First-principles data

According to DFT-LDA, aluminum at the cadmium position (Al(Cd)) in rhombohedral CdHgSTe (space group R3m, no. 160) (site fraction 1/7) (remark: doubtful) has a substitution energy of -0.55 eV.
At the DFT (PBE) level, the (010) surface plane of orthorhombic Fe3Ni2 (space group Fmmm, no. 69) (3.8 Å slab) shows a work function of 4.69 eV.